| compound | symmetry | case | functional | result |
|---|---|---|---|---|
| rhombohedral Y2HfB6 | R-3m, rhombohedral | - | PET-OMAD-S (machine-learned potential) | speed of sound (shear waves, polycrystal) 4.924 km s⁻¹; Θ_D (elastic) 722.1 K |
| orthorhombic ordered Sc0.8Al0.2N(010) surface | Immm, orthorhombic | 8.9 Å thick film | HSEsol | IP 4.2 eV |
| hexagonal AlB2 (aluminum diboride) | P6/mmm, hexagonal | (10-11) surface, 12.2 Å thick film | PET-OMAD-S (machine-learned potential) | surface formation energy 1.7 J/m² |
| orthorhombic PbSnSTe(100) surface | Pmmn, orthorhombic | 8.7 Å thick film | r²SCAN | IP 4.3 eV |